Compound, Case, Theory, Remark, Lowest zone-center optical phonon frequency (negative if imaginary) [1/cm]
PtS2Se2Zr, "sheet, +0.75% biaxial strain in its plane", GFN1-xTB (tight binding), doubtful: this method may have relaxed the cell to another structure than the given one, 53.62